V_O–F complex near the a-SiO₂/a-InGaZnO₄ interface, a-InGaZnO₄ side of interface 1, d = 2.2 Å
functional: HSE06
remark: one site in one model; not checked against measurements
binding energy (positive if bound) relative to interstitial F 5.1 Å into the amorphous InGaZnO₄, Fermi level at the CBM of amorphous InGaZnO₄: 2.04 eV

InAl7N8 (Cm), interstitial Ru, an ordered alloy
functional: r²SCAN
remark: this charge state isn't settled
minimum Ru–N interatomic distance in charge state +3: 2.07 Å
minimum Ru–N interatomic distance in charge state +2: 2.18 Å
minimum Ru–N interatomic distance in charge state +1: 2.23 Å
minimum Ru–N interatomic distance in charge state -1: 2.05 Å
minimum Ru–N interatomic distance in charge state -2: 2.08 Å

Si(100)-(2×1):F with one F on each dimer atom, etch step (*Si)GeF3 + F2(g) → *SiF + GeF4(g) (F2 breaking the last Ge-Si back bond; once the site has reacted with 2 F2; Ge in place of the reacting Si atom), surface area of 1.18 nm² per cell
functional: r2SCAN+rVV10
ZPE correction to the adsorption energy before reaction: 0.02 eV
change in zero-point energy from the separated reactants to the separated products: 0.05 eV

gas-phase abstraction Ru(EtCp)2 + H → Ru(cyclo[C(CHCH3)CHCHCHCH])(EtCp) + H2
functional: ωB97M-V//ωB97X-D3(BJ)
remark: this method missed its lab check on transition metals' reaction enthalpies
enthalpy change of the reaction at 298 K: -52.3 kJ mol⁻¹
Gibbs free energy change for the reaction at 100 °C and 1 bar: -65.2 kJ mol⁻¹
Gibbs free energy change for the reaction at 200 °C and 1 bar: -68.7 kJ mol⁻¹
Gibbs free energy change for the reaction at 300 °C and 1 bar: -72.4 kJ mol⁻¹
Gibbs free energy change for the reaction at 400 °C and 1 bar: -76.1 kJ mol⁻¹